When NiPtGe (Pnma, no. 62) is calculated with r²SCAN, the mass per unit volume is 13.33 g cm⁻³, the cohesive energy (E<sub>coh</sub>) is 5.08 eV per atom and the electronic density of states at the Fermi level N(E<sub>F</sub>) is 0.17 per eV per atom.
When InHf<sub>3</sub>N<sub>2</sub> (P6<sub>3</sub>/mmc, no. 194) (non-spin-polarized) is calculated with r²SCAN, the average volume per atom is 15.0 Å³/atom.